1. low-density amorphous InGaZnO₄ (5.24 g/cm³), In atom (with a share of the trapped electrons; neighbours O at 2.13, 2.19, 2.21 and 2.29 Å; nearest metal In at 2.81 Å; 1.84 Å from the defect) at an O vacancy (charge 0; the missing O was bonded to 2 In and 1 Ga; nearest metals In at 1.7 Å, In at 1.8 Å, Ga at 2.2 Å, Ga at 2.9 Å and In at 3.4 Å): r2SCAN meta-GGA (remark: such values missed their lab check, which had only other elements; a learned potential made the glass; the sign means little, as η is near 1) ¹¹⁵In NMR quadrupolar coupling parameter C_Q 296 MHz, ηQ 0.96
2. AlMe3 adsorbed on α-cristobalite SiO2(101) with 4.9 Cl per nm², molecular adsorbate, areal density 0.61 nm⁻²: r2SCAN+rVV10 (remark: at best metastable, as a reacted form is lower in r2SCAN+rVV10) shortest bond length between an Al atom of the adsorbate and an Cl atom of the surface 2.81 Å
3. Al₂O₃(0001) (α phase, clean surface), N atom (bonded to 3 Si, and to Al of the surface) of intact adsorbed trisilylamine, θ = 0.73 nm⁻²: r2SCAN ΔSCF on r2SCAN+rVV10 geometries (remark: not checked against measurements; at best metastable, as a reacted form is lower) ΔEB(N 1s) relative to N bound to 3 Si in SiH₃(NSi₂H₆)(g) -0.74 eV, initial-state component of the N 1s binding energy shift with respect to N coordinated by 3 Si atoms in gaseous SiH₃(NSi₂H₆) 0.36 eV, final-state relaxation contribution to the N 1s chemical shift from nitrogen bonded to 3 silicon atoms in the free SiH₃(NSi₂H₆) molecule -1.10 eV
4. an isolated pair of neutral Br and Kr atoms, lowest electronic state found, spin-unrestricted: scalar-relativistic r2SCAN 2M_S at R = 0.7 Å 1, 2M_S at R = 0.8 Å 1, 2M_S at R = 0.9 Å 1, 2M_S at R = 1 Å 1, 2M_S at R = 1.1 Å 1, 2M_S at R = 1.2 Å 1